First-principles data

crystal	theory	remark	result
orthorhombic PtF4(110) contacted by tetragonal MoSi2(001)	r²SCAN+rVV10 with HSE06 band edges	this method failed a lab check: a barrier's change between two metals on one substrate	ΦBn 2.02 eV; ΦBp 1.28 eV
Ba impurity in HCP Co at T = 600 K	r²SCAN	-	segregation free energy at grain boundaries (ΔF_seg) -1.233 eV; GB segregation energy at the energetically preferred site -1.059 eV; volume misfit of the solute atom 17.338 Å^3
InxGa1−xAs (x = 0.375)/In0.75Ga0.25As0.875P0.125, pseudomorphic on InP(001)	HSE06 with spin–orbit coupling	-	conduction band lineup (In0.75Ga0.25As0.875P0.125 measured from In0.375Ga0.625As) -0.073 eV; valence band lineup (In0.375Ga0.625As measured from In0.75Ga0.25As0.875P0.125) 0.037 eV; calculated energy gap of In0.375Ga0.625As 0.602 eV; calculated energy gap of In0.75Ga0.25As0.875P0.125 0.565 eV
film of largely disordered Tc3Ca on a-ZrO2, with 2 O/nm² at the interface	r²SCAN with HSE06 band edges	a learned potential made the glass; doubtful	ΦBp 4.157 eV